{"formula": "gas-phase dissociative electron attachment e⁻ + SiH3(OSiMe3) → SiH3 + OSiMe3⁻", "xc": "PBE0-D3(BJ)//ωB97X-D3(BJ)", "remark": "not checked against measurements", "thermochemical onset at 0 K [eV]": 2.50}
{"formula": "the gas-phase dissociative electron attachment e⁻ + RuH(CO)2 → Ru(CO)2⁻ + H", "xc": "r²SCAN-D4//ωB97X-D3(BJ)", "remark": "not checked against measurements", "thermochemical onset at 0 K [eV]": 1.16}
{"formula": "gas-phase negative ion formation via e⁻ + AlHI → AlI + H⁻", "xc": "B2GP-PLYP-D3(BJ)//ωB97X-D3(BJ)", "remark": "not checked against measurements", "thermochemical onset at 0 K [eV]": 1.01}
{"formula": "gas-phase negative ion formation via e⁻ + BFI → BF + I⁻", "xc": "PBE0-D3(BJ)//ωB97X-D3(BJ)", "remark": "not checked against measurements", "thermochemical onset at 0 K [eV]": -1.35}
{"formula": "reaction ZnO(g) + e⁻ → Zn⁺(g) + O⁻(g) + e⁻", "xc": "PBE0-D3(BJ)//ωB97X-D3(BJ)", "remark": "not checked against measurements; the neutral has a lower form", "thermochemical onset at 0 K [eV]": 9.13}
{"formula": "the gas-phase dissociative ionization e⁻ + InCl2(AsH3) → InCl2⁺ + AsH3 + 2 e⁻", "xc": "ωB97M-V//ωB97X-D3(BJ)", "remark": "not checked against measurements", "thermochemical onset at 0 K [eV]": 8.44}
{"formula": "the gas-phase dissociative ionization e⁻ + CF2BrI → CF2Br⁺ + I + 2 e⁻", "xc": "B2GP-PLYP-D3(BJ)//ωB97X-D3(BJ)", "remark": "this method's mean absolute error is over its lab check's limit", "thermochemical onset at 0 K [eV]": 10.35}
{"formula": "gas-phase electron-impact dissociative ionization WH2F3 + e⁻ → H⁺ + WHF3 + 2e⁻", "xc": "r²SCAN-D4//ωB97X-D3(BJ)", "remark": "not checked against measurements", "thermochemical onset at 0 K [eV]": 15.87}
{"formula": "gas-phase dissociative electron attachment e⁻ + Rh(hfac)(C2H4) → Rh(C2H4) + hfac⁻", "case": "hfac: hexafluoroacetylacetonato", "xc": "ωB97M-V//ωB97X-D3(BJ)", "remark": "not checked against measurements", "thermochemical onset at 0 K [eV]": -0.31}
{"formula": "gas-phase dissociative ionization e⁻ + MoOCl(NEt2) → MoO(NEt2)⁺ (rearranged) + Cl + 2 e⁻", "xc": "B2GP-PLYP-D3(BJ)//ωB97X-D3(BJ)", "remark": "not checked against measurements; a ground state's spin is unsure", "thermochemical onset at 0 K [eV]": 11.10}
{"formula": "gas-phase negative ion formation via e⁻ + WO2I → WOI + O⁻", "xc": "r²SCAN-D4//ωB97X-D3(BJ)", "remark": "not checked against measurements", "thermochemical onset at 0 K [eV]": 5.83}
{"formula": "the gas-phase dissociative electron attachment e⁻ + PdH2 → PdH⁻ + H", "xc": "B2GP-PLYP-D3(BJ)//ωB97X-D3(BJ)", "remark": "not checked against measurements; a species has a lower, rearranged form", "thermochemical onset at 0 K [eV]": -0.26}
{"formula": "gas-phase ion-pair dissociation e⁻ + GeH2(CF3) → GeH(CF3)⁺ + H⁻ + e⁻", "xc": "B2GP-PLYP-D3(BJ)//ωB97X-D3(BJ)", "remark": "not checked against measurements", "thermochemical onset at 0 K [eV]": 11.18}
{"formula": "gas-phase ion-pair formation e⁻ + SiMeI2 → SiI2⁻ + CH3⁺ + e⁻", "xc": "r²SCAN-D4//ωB97X-D3(BJ)", "remark": "not checked against measurements", "thermochemical onset at 0 K [eV]": 10.41}
{"formula": "dissociative ionization of gas-phase SeOF3 by electron impact to give SeF3⁺ + O + 2e⁻", "xc": "CCSD(T)//ωB97X-D3(BJ)", "remark": "not checked against measurements", "thermochemical onset at 0 K [eV]": 11.35}
{"formula": "gas-phase dissociative ionization e⁻ + MeCH=NH → CH3CHN⁺ (rearranged) + H + 2 e⁻", "case": "parent molecule: ethanimine", "xc": "PBE0-D3(BJ)//ωB97X-D3(BJ)", "thermochemical onset at 0 K [eV]": 10.21}
{"formula": "I-loss channel forming SiHBr⁻ in DEA to gaseous SiHBrI", "xc": "r²SCAN-D4//ωB97X-D3(BJ)", "remark": "not checked against measurements", "thermochemical onset at 0 K [eV]": 0.73}
{"formula": "dissociative ionization of gas-phase BBr2I by electron impact to give BBrI⁺ + Br + 2e⁻", "xc": "ωB97M-V//ωB97X-D3(BJ)", "remark": "not checked against measurements", "thermochemical onset at 0 K [eV]": 11.07}
{"formula": "gas-phase electron-impact dissociative ionization InHCl2 + e⁻ → Cl⁺ + InHCl + 2e⁻", "xc": "B2GP-PLYP-D3(BJ)//ωB97X-D3(BJ)", "remark": "not checked against measurements", "thermochemical onset at 0 K [eV]": 16.75}
{"formula": "gas-phase ion-pair dissociation e⁻ + MoH2Cl2 → MoHCl2⁺ + H⁻ + e⁻", "xc": "B2GP-PLYP-D3(BJ)//ωB97X-D3(BJ)", "remark": "not checked against measurements", "thermochemical onset at 0 K [eV]": 10.62}
{"formula": "gas-phase ion-pair dissociation e⁻ + BBr3(CO) → BBr2(CO)⁺ + Br⁻ + e⁻", "xc": "CCSD(T)//ωB97X-D3(BJ)", "remark": "not checked against measurements", "thermochemical onset at 0 K [eV]": 7.28}
{"formula": "gas-phase dissociative electron attachment e⁻ + EtOH → CH2OH + CH3⁻", "case": "parent molecule: ethanol", "xc": "r²SCAN-D4//ωB97X-D3(BJ)", "remark": "not checked against measurements", "thermochemical onset at 0 K [eV]": 3.45}
{"formula": "the gas-phase dissociative ionization e⁻ + LaEtCl2 → LaEtCl + Cl⁺ + 2 e⁻", "xc": "ωB97M-V//ωB97X-D3(BJ)", "remark": "not checked against measurements", "thermochemical onset at 0 K [eV]": 18.46}
{"formula": "gas-phase dissociative electron attachment e⁻ + AlH(NEtMe2) → Al(NEtMe2) + H⁻", "xc": "B2GP-PLYP-D3(BJ)//ωB97X-D3(BJ)", "remark": "not checked against measurements", "thermochemical onset at 0 K [eV]": 2.52}